Simulation summary

Cu6Zn2Al in C2/m was studied in r²SCAN, where its elastic constant (C11) equals 219 GPa, its elastic constant (C12) equals 126 GPa, its elastic constant (C13) equals 86.0 GPa, its elastic constant (C22) equals 179 GPa, its elastic constant (C23) equals 119 GPa and its elastic constant (C33) equals 225 GPa.
Y3P2Se in Immm was studied in r²SCAN, where its interband ε2 (3 eV) equals 7.4 and its interband ε2 (5 eV) equals 8.9.